Calculated properties

aqueous etch step in which H₃PO₄ breaks the Si-N bond of Si(OH)₂-NH in silicon nitride modeled as the ring cluster Si(OH)₂NH(SiH₂NH)₂, plus 3 explicit H2O, etchant conc. 1 M, proceeding associatively | LC-ωPBE-D3(BJ)/SMD//B3LYP-D4 (remark: this method missed its lab check) | Gibbs free energy of association of the separated reactants into the reactant complex at 25 °C: 12.1 kJ/mol | G_rel of the 1st TS (forming Si–O bond, 25 °C, zero at separated reactants): 28.1 kJ/mol | G_rel of the 1st intermediate (adduct, T = 25 °C, referenced to separated reactants): 3.1 kJ/mol | free energy of intermediate 2 (an adduct) with respect to the isolated reactants at 25 °C: 8.5 kJ/mol | relative Gibbs energy of TS2 (hydrogen transfer, 25 °C, separated reactants as zero): 8.8 kJ/mol | free energy of adduct intermediate IM3 with respect to the isolated reactants at 25 °C: 7.0 kJ/mol
clean Si(001)-(2×1), reaction BH3(g) → BH2* + H* (dissociative adsorption) at the two atoms of one dimer (bare Ge and bare Ge), 2.36 nm² slab cell | r2SCAN+rVV10 | zero-point energy correction to the activation energy from the adsorbed state: -0.05 eV | zero-point vibrational energy (ZPVE) correction to the TS energy, relative to the separated reactants: 0.04 eV | ZPE correction to the adsorption energy of the unreacted adsorbed state: 0.09 eV | ΔE_ZPE of the product state, referenced to the separated reactants: 0.07 eV
the reaction SiHCl3* → SiCl3* + H* on Mo(321) | optB88-vdW//rev-vdW-DF2 (remark: the same calculation in rev-vdW-DF2 missed its lab check; the path may rise further; it probably has a faster way to split; only an estimate, as no saddle converged; further bonds break past the saddle) | energy barrier for the surface reaction from the adsorbed initial state: 0.12 eV | energy of the activated complex relative to the reactant in the gas phase: -0.79 eV
Ga1 In1 O4 Zn1 (P2/m), F interstitial defect next to a F interstitial defect, Ga and Zn ordered in rows, charge -1, spin 1/2, about Cs symmetry, nucleus: O with 1 Ga at 1.97 Å and 3 In at 2.15 to 2.24 Å, 2.48 Å from the atom with the most spin, mean of 2 alike | HSE06 (remark: this charge is never the stable one) | local p-channel spin population (PAW-sphere projection): 0.036 electrons
a-Zn₂SiO₄, reaction Zn-O + H2O → Zn-OH + H-O of one molecule with one Zn-O bond, at one 2.09 Å bond picked for a low product, with the attacked Zn bonded to 4 O, and the leaving O to 1 Si and 2 Zn at angles of 97° and 137° to the bond | rev-vdW-DF2 on r2SCAN+rVV10 geometries (remark: the same calculation in r2SCAN+rVV10 missed its lab check on reaction energies; a learned potential made the glass; other bonds change too; the search is unsure in glasses with a metal; includes a settling of the glass itself) | product-state energy with the free molecule plus empty glass as the zero of energy (negative = more stable): -1.25 eV
N-terminated rock-salt TiN(111) / bcc Mo(110) junction, bottom-up layer order, 9:10 surface-cell ratio, up to 0.7% applied strain, close-packed rows parallel | PBEsol + Landauer transport (remark: the same calculation in r2SCAN missed its lab check on sharp joins of pure metals; an idealized interface) | resistance–area product (RA): 1.27 fΩ m² | mean probability of reflection for electrons arriving from the underlying TiN: 63.3 % | average reflection probability R for electrons incident from the upper Mo side: 59.4 % | ballistic Landauer conductance per unit area: 0.4846 ×10¹⁵ S/m²
the aqueous cleavage of the Si-O bond of Si(OH)3-OSi(OSiH3)3 (a cluster model of SiO2) by F⁻, 3 further explicit waters, etchant at 1 mol/L, associative path | ωB97M-V/C-PCM//B3LYP-D4 (remark: this method missed its lab check; the change with temperature is unreliable) | log10 of the Eyring rate constant per bond (s⁻¹) at 80 °C and 1 M etchant: 5.0
CHNH* → CH* + NH* on Ni(111) | harmonic transition-state theory on rev-vdW-DF2 (remark: this method missed its lab check on barriers) | 200 °C forward rate constant, log10(k/s⁻¹): 4.7 | 300 °C forward rate constant, log10(k/s⁻¹): 6.1 | 400 °C forward rate constant, log10(k/s⁻¹): 7.2 | log10 of the reverse reaction rate per site in s⁻¹ at unit coverages and 300 °C: 1.8
Pt1 Si1(110) slab (Pnma), outer planes as cut: Pt2/Si/Si/Pt at depths of 0.0/0.6/1.0/1.5 Å, axes: 5.7 × 3.6 × 6.0 Å | RPBE//rev-vdW-DF2 (remark: not checked against measurements) | vacuum work function: 4.76 eV; vs experimental value: Pt1 Si1 (Pnma): work function 5.4 eV (300 K)
hexagonal GeO₂, substitutional B impurity at the Ge site, charge 0, spin 1/2, about C1 symmetry, nucleus: O with 2 Ge at 1.74 to 1.75 Å, 2.89 Å from the atom with the most spin | r2SCAN on HSE06 geometries (remark: in a test radical the isotropic part was over 25% off the all-electron value) | ¹⁷O isotropic hyperfine coupling constant: -9.33 MHz | oxygen-17 anisotropic hyperfine constant b, defined by A∥ = a + 2b: -3.27 MHz
the gas-phase reaction MoCl4(OH) → MoCl3(OH) + Cl | CCSD(T)//PBE0-D3(BJ) | bond dissociation enthalpy at 298 K: 210.7 kJ/mol
the midpoint of the slip by 1/6[11-2] on (111) in a random fcc Au0.75Pt0.25 alloy, without segregation | RPBE on r2SCAN geometries (remark: not checked against measurements) | GSFE: 108 mJ/m²
HiPr-amd adsorbed on Si-terminated NiSi2(111), HiPr-amd: N,N'-diisopropylacetamidine | detailed balance with unit sticking on optB88-vdW//rev-vdW-DF2 (remark: the same calculation in rev-vdW-DF2 missed its lab check on binding energies) | log10 k_des(200 °C) in s⁻¹: 3.8 | log10 k_des(300 °C) in s⁻¹: 6.5 | log10 k_des(400 °C) in s⁻¹: 8.3
first transition state in the aqueous cleavage of the Si-Cl bond of SiCl2(OH)-Cl by water, 3 further explicit waters, in pure water, associative path; at this point: Si-O forms | B3LYP-D4/C-PCM | interatomic distance r(Si-Cl) for the bond to the departing group: 2.077 Å | magnitude of the imaginary vibrational frequency: 155 cm^-1 | interatomic distance r(Si-O) for the developing bond: 2.366 Å | entering group–reaction centre–leaving group angle: 80 deg
single Br_Si defect 4.2 Å beneath the Si-terminated TaSi₂(101̄2) surface | rev-vdW-DF2 (remark: this method missed its lab check on pure metals) | formation energy of substitutional Br on the Si site relative to HBr(g) − 1/2 H₂(g) and Si(s): 3.23 eV
SiH3(NMe2) adsorbed on bare Cu2O(111), 0.81 intact molecules per nm² | r2SCAN+rVV10 (remark: at best metastable, as a reacted form is lower in r2SCAN+rVV10) | surface deformation energy: 0.56 eV | energy cost of distorting the adsorbate from its free geometry to its adsorbed geometry: 0.21 eV | adsorbate-surface interaction energy relative to the deformed fragments: -2.44 eV | ΔEc,nl on adsorption (nonlocal dispersion term): -0.43 eV